Computed values

gaseous [SnBr2]2 by PBE0-D3(BJ) => d_min(Sn-Br), central atom to ligand 2.530 Å, longest Sn-Br bond length, centre to ligand 2.787 Å, IAO atomic charge at the Sn center 0.61 e, QTAIM charge on the central Sn 1.11 e, separation of the two central atoms 3.743 Å